DFT results

bare C54-TiSi$_{2}$(001) surface relative to amorphous HfO$_{2}$ (OH density 6.7 nm⁻²), initial uptake of MoO2Cl2 after the inhibitor pyridine (100 Pa; a layer with a one-molecule gap in each cell wherever it stays), precursor partial pressure 10 Pa; transition-state theory on r2SCAN+rVV10 (no better than guessing on published processes) (remark: this method missed its lab check on sticking probabilities; first steps on ideal surfaces, not a film's selectivity; one patch of a glass that a learned potential made; the slab has a lower form; this approach missed its lab check on selectivity; uptake on TiSi2(001) is rough); lg of the uptake rate on TiSi$_{2}$(001) relative to that on HfO$_{2}$, at 250 °C 0.0; lg of the uptake rate on TiSi$_{2}$(001) relative to that on HfO$_{2}$, at 400 °C 0.0; lg of the uptake rate on TiSi$_{2}$(001) relative to that on HfO$_{2}$, at 550 °C 0.0